DFT results

At the DFT (r2SCAN) level, one carbon atom introduced into the amorphous Ti35Al15N50 structure (in one cell, at the most stable site, with nearby atoms Ti 1.95, Al 1.97, Ti 2.08, Ti 2.22, Ti 2.32, Ti 2.48 Å away) (remark: a learned potential made the glass) shows a partial charge on carbon from Bader analysis of -2.12 e, a C partial volume (approx.) of 4.6 Å^3, a change in supercell magnetic moment upon C insertion of 0.75 μ_B and a largest displacement magnitude among host atoms (on Ti) of 1.22 angstrom. At the hybrid DFT (HSE06) level, chlorine incorporated in place of oxygen in an amorphous Ga-Zn-O network (Ga-to-Zn ratio of 2 to 1) (at an O site with original Ga–O bonds of 1.85 and 2.03 Å and Zn–O bonds of 2.12 and 2.15 Å) (remark: a learned potential made the glass; not checked against measurements; one site in one model) shows a Fermi level, counted upwards from the conduction band minimum, at which the ion takes two electrons and parts into a neutral O vacancy and a distant ion (charge +1) of 0.37 eV. According to LAK with a full core hole on r2SCAN geometries, an O atom (neighbours Ga at 1.90 Å (which has 4 O), Zn at 1.99 Å (4 O), Zn at 2.07 Å (4 O), Zn at 2.10 Å (4 O); 2.2 Å from the defect) at an O vacancy (charge +2; the missing O was bonded to 2 Ga and 1 Zn; nearest metals Ga at 2.0 Å, Zn at 2.5 Å, Zn at 3.1 Å, Ga at 3.2 Å and Zn at 3.4 Å) in a-InGaZnO (In:Ga:Zn = 1:3:6) (1 eV line broadening, absolute energy scale set by the measured peak of ZnO) (remark: such values missed their lab check; a learned potential made the glass; includes a lasting rearrangement of the glass) has an oxygen K-edge XAS onset (0.25 Mb cross-section threshold) of 532.09 eV, a center of gravity of the O K-edge absorption from 528 to 548 eV of 538.61 eV, an energy position of peak 1 of 3 in the O K-edge X-ray absorption near-edge structure of 533.6 eV, a photon energy of O K-edge absorption peak 2 of 3 of 535.3 eV and an E_peak (O K-edge absorption, peak 3 of 3) of 545.6 eV. According to r2SCAN ΔSCF, a Zn atom (neighbours O at 1.95, 1.96, 2.00 and 2.05 Å; nearest metal Zn at 3.04 Å) in a-Ga-Zn-O (cation ratio Ga:Zn = 1:1) (defect-free, melt-quenched sample 5) (remark: not checked against measurements; a learned potential made the glass) has a ΔE_B(Zn 2p) with respect to the pristine-film Zn average of -0.10 eV. At the DFT (PBEsol) level, diffusion of the Si vacancy along the (112)[1-10] symmetric tilt grain boundary in C11b WSi2 (remark: not checked against measurements) shows a defect formation energy at the boundary minus that of the same defect in bulk WSi2 of -1.38 eV. At the LAK on r2SCAN geometries level, a Zn atom (bonded to 4 O; 2.49 Å from the defect) at interstitial H (charge -1; as a hydroxyl; nearest metals Zn at 2.5 Å, Zn at 2.6 Å, Zn at 2.6 Å, Ga at 2.7 Å and In at 2.7 Å) in a-InGaZnO (In:Ga:Zn = 2:1:3) (remark: such values missed their lab check; a learned potential made the glass; it may ionize in a larger cell; metals trap two of the electrons, and in HSE06 such forms are almost never as stable as charge +1; the sign means little, as η is near 1) shows a nuclear quadrupole coupling constant C_Q of ⁶⁷Zn of 16.2 MHz. At the rev-vdW-DF2 level, the reaction Co(iPr-amd)2(g) + 2/3 Si3H8(g) → CoSi2(s) + 2 HiPr-amd(g) + 5/3 H2(g) (HiPr-amd: N,N'-diisopropylacetamidine, iPr-amd: N,N'-diisopropylacetamidinate) (remark: this method missed its lab check, putting depositions too far uphill) shows an electronic energy of reaction of -3.78 eV, a Δ_rG at 200 °C, p_i = 1 bar for every gas of -4.86 eV, a Δ_rG at 300 °C, p_i = 1 bar for every gas of -5.10 eV and a Δ_rG at 400 °C, p_i = 1 bar for every gas of -5.34 eV. According to PBEsol on r2SCAN geometries, Ca on Ni's site in Ni2Al3 (P-3m1) (rich limits set by the pure elements or spontaneous vacancies, ignoring other compounds) (remark: not checked against measurements) has a Ca impurity formation energy in the Ni-rich limit, referenced to bulk Ca of 4.57 eV and a Ca impurity formation energy in the Al-rich limit, referenced to bulk Ca of 3.02 eV. At the PBEsol on HSE06 geometries level, substitutional Au (AuC) in diamond (C) (net charge +1, S = 1 spin state, roughly trigonal (C_3v)) shows a spin population summed over all Au atoms of 0.38 electrons and a spin population summed over all C atoms of 1.62 electrons. According to r2SCAN+rVV10//rev-vdW-DF2, the reaction Ru(C6H6)(tmm)* → Ru(tmm)* + C6H6* on Ru(0001) precovered with 10.1 O per nm² (1.59 nm² cell, tmm: trimethylenemethane) (remark: the same calculation in rev-vdW-DF2 missed its lab check on clean surfaces' barriers; the path may rise further; only an estimate, as no saddle converged) has an activation energy from the adsorbed reactant of 0.73 eV and a transition-state energy relative to the gas-phase reactant of -0.65 eV. According to DFT (r2SCAN), Li_Ru in a-Ru37Ta37N26 (averaged over the different sites) (remark: a learned potential made the glass) has a net atomic charge of Li from Bader analysis of 0.84 e, a volume of the Bader basin of Li of 3.0 Å^3, a m_Li of 0 μ_B and a distance from Li to its nearest neighbor of 2.31 angstrom. According to LAK on r2SCAN geometries, an O atom (bonded to 3 In and 1 Zn; 3.01 Å from the defect) at interstitial H (charge -1; as H on metal; nearest metals In at 1.8 Å, In at 1.9 Å, Zn at 2.7 Å, Zn at 3.0 Å and In at 3.2 Å) in a-InGaZnO (In:Ga:Zn = 2:1:1) (remark: such values missed their lab check; a learned potential made the glass; usually not the lowest form at this charge) has a ¹⁷O NMR quadrupolar coupling parameter C_Q of -2.45 MHz. At the r2SCAN+rVV10 level, the reaction AsH2* + H* → AsH* + H2(g) (elimination from an adsorbed fragment; the group's H leaves with the other site's H) at the two atoms of one dimer (Ge-AsH2 and Ge-H) on otherwise H-terminated Ge(001)-(2×1) (2.56 nm² surface cell) shows a d(H–H) at the TS (bond formed) of 0.78 angstrom, a R(As-H) in the transition-state geometry, bond broken of 2.44 angstrom, a R(Ge-H) in the transition-state geometry, bond broken of 2.44 angstrom and a lower bound on ν_imag at the transition state of 248 1/cm. According to r2SCAN ΔSCF on r2SCAN+rVV10 geometries, a surface O atom (bonded to Zn, and to Si of the adsorbate; accepting an H bond from O; 0.6 Å above the adsorbate-free surface's top heavy atom) beside reacted SiH3(NiPr2) (split into C6H16NSi (on O) and H (on Zn)) on hydroxylated wurtzite ZnO(0001) surface with 5.6 OH per nm² in bridge sites (surface coverage 0.92 nm⁻²) (remark: its lab check passed, but had no case like this; the slab has an unscreened polarization field; the slab's own field lowers the top's lines by roughly 0.2 eV against the substrate's; other products may be lower) has an O 1s core-level binding energy (CLBE, from the surface's pre-adsorption vacuum level, aligned to one measured peak) of 533.81 eV, an O 1s binding energy shift relative to the substrate peak of 0.54 eV and a ΔBE_initial(O 1s) vs. substrate peak of -0.28 eV. According to r2SCAN on r2SCAN+rVV10 geometries, a C atom (bonded to 2 H and O, and to Ti of the surface) of intact adsorbed HCHO on TiN(100) (clean surface) (surface coverage 0.86 nm⁻²) has a C Bader charge (ground state) of 0.18 e, a Bader charge of C with the core hole (hole charge included) of -0.61 e and a Bader electrons gained by the adsorbate upon core-hole creation (overestimates the charge transfer) of 0.60. According to r2SCAN+rVV10, the etch step (*N)2(*NH)Si(NH2) + HF(g) → (*N)(*NH)SiF(NH2) + *NH (HF breaking the Si-N back bond (to *N)) on amorphous Si3N4 slab bearing 4.3 NH2 and 4.3 NH per square nanometer of surface (Si site with initial Si-N bond lengths of 1.71, 1.71, 1.81 and 1.85 Å, cleavage of the 1.85 Å bond, 1.16 nm² surface cell) (remark: not checked against measurements; its edge-sharing tetrahedra may be unusually reactive; one patch of a glass that a learned potential made; one site of one small amorphous model; the surface is metastable, as it has a lower form) has a reaction energy from separated reactants to product of -2.28 eV. According to rev-vdW-DF2//r2SCAN+rVV10, the reaction Ga* + 3 F* + iPrOH(g) → Ga vacancy + GaF2(OiPr)(g) + HF(g) at a top Ga atom (originally bonded to 5 F) on GaF3(01-12) at its fivefold site (2.01 nm² cell) (remark: r2SCAN+rVV10 missed its lab check on which materials etch) has a total reaction energy per atom removed of 3.84 eV. According to RPBE, an isolated Nb adatom on Pd(111) (remark: the same calculation in r2SCAN+rVV10 missed its lab check on metal adatoms; the program warned about an electronic state; the slab's magnetism may be an artefact) has an adatom binding energy relative to the free atom (negative = bound) of -5.647 eV. At the DFT (r2SCAN) level, orthorhombic (oIII, Pca2_1) HfO2 with 3.12% of its oxygen sites left vacant without charge compensation ((001) film, -2% biaxial strain, Hf32O62 supercell, uniform switching with polar and spacer layers exchanging roles) (remark: not checked against measurements) shows a ferroelectric switching barrier of 82.0 meV per formula unit, an energy of the switched state relative to the initial state, with the dopant sites unchanged of 11.2 meV per formula unit and a half of the polarisation reversal 2P_s along the c-axis of 58.9 μC cm⁻². At the rev-vdW-DF2 level, the band of the rock of CH3 bonded to Pt (the lower in wavenumber of 2 such; one mode per cell) at the reacting site after the step Pt(MeCp)Me3 → Pt(MeCp)Me2* + Me* on bare Mo(110) (1.1 nm² cell) (remark: such values missed their lab check in r2SCAN+rVV10; other bonds also changed, which the equation doesn't show; the product may have lower forms) shows a vibrational frequency in the harmonic approximation of 683 1/cm. At the r2SCAN+rVV10//rev-vdW-DF2 level, the dissociation of adsorbed Si3H8 into adsorbed SiH3SiH2SiH2 and H on the F-covered, Si-terminated NbSi2(10-12) surface (16.3 F nm⁻²) (surface cell area 1.53 nm²) (remark: the same calculation in rev-vdW-DF2 missed its lab check on clean surfaces' barriers; the surface itself rearranges; the layer rearranges into a lower form than its reference; it may split as it lands; the layer has a lower arrangement that the search missed; the barrier may be far too high, as the path may not begin at the reactant's lowest pose; counts from the reactant's rearranged layer; the top may be too high, as its layer is in a higher form than the reactant's; may include a further rebuilding of the surface) shows an activation energy from the adsorbed reactant of 1.98 eV. According to r2SCAN+rVV10, the ligand transfer O* + BBr3 → O-BBr2* + Br*, which hands Br to a top Ti atom (originally bonded to 5 O) on bare rutile TiO2(110) (1.15 nm² cell) (remark: sensitive to the slab's thickness) has a Bader charge of the reacting Ti at the TS of 2.33 e, a Bader charge of the reacting O at the TS of -1.11 e, a Bader charge of the reacting B at the TS of 1.70 e and a Bader charge of the reacting Br at the TS of -0.55 e. At the DFT (r2SCAN) level, TiAl3 (I4/mmm) (D022 structure, in tension along [100], other stresses relaxed) shows a transverse strain ε_[010] under an applied tensile strain of 13.1% of -6.6 %, a transverse strain ε_[010] under an applied tensile strain of 13.8% of -12.3 % and a transverse strain ε_[010] under an applied tensile strain of 15% of -15.0 %. At the harmonic transition-state theory on optB88-vdW//rev-vdW-DF2 level, WF6(a) + Si(CH3)3(a) → WF5(a) + SiF(CH3)3(a) on a W(110) surface (remark: the same calculation in rev-vdW-DF2 missed its lab check on barriers; the path may rise further; a lower path, on which other bonds change too, may exist; only an estimate, as no saddle converged; further bonds break past the saddle) shows a lg(k_rev/s⁻¹) at 300 °C, site-normalised, unit coverages of -5.9.